{"formula": "metathesis reaction GeCl4 + AlH(CH3)2 → GeHCl3 + Al(CH3)2Cl in the gas phase", "xc": "PBE0-D3(BJ)//ωB97X-D3(BJ)", "remark": "not checked against measurements", "ΔrH(298 K) [kJ/mol]": -113.2}
{"formula": "gas-phase reaction ZnMe(NHiPr) → ZnMe(NH2) + propene", "xc": "ωB97M(2)//PBE0-D3(BJ)", "remark": "not checked against measurements", "ΔH_rxn at 298 K [kJ/mol]": 66.5}
{"formula": "gas-phase reaction SnH3(NHtBu) → SnH2 + tBuNH2", "xc": "r2SCAN-D4//PBE0-D3(BJ)", "remark": "not checked against measurements", "ΔH_rxn at 298 K [kJ/mol]": 75.0}
{"formula": "the gas-phase silylation Mo(CH2CHCH2)Cp(CO)2 + SiH4 → Mo(CH2CHCH2)(SiH3)(CO)2 + CpH", "xc": "r2SCAN-D4//ωB97X-D3(BJ) (ωB97X-V for some structures)", "remark": "not checked against measurements", "ΔrH(298 K) [kJ/mol]": 222.8}